Calculated properties

Task: estimate the r2SCAN+U result for MnZr2Cl6 (P-3m1).
Answer: ΔE_f -1.8 eV atom⁻¹

Q: What does PBE give for La5Au2Sn (I4/mcm)?
A: The ΔE_f is -0.6 eV atom⁻¹.

Q: What does an optimally tuned hybrid (PBE-based, with a spin-orbit correction) give for Sr2Sn(OH)8 (P2_1/c)?
A: The calculated difference between the minimum direct gap and the fundamental gap with the optimally tuned hybrid functional is 0.00 eV.

Q: What does r²SCAN give for CoGe (P6/mmm)?
A: The calculated density is 8.11 g/cm3, the ΔE vs. competing phases is 42 meV per atom, the energy of cohesion is 4.37 eV atom⁻¹ and the D(E_F) is 0.33 per eV per atom.
Measurements on CoGe (Ni3Sn4 type, C2/m) find a density of 8.24 g/cm³ (pycnometric).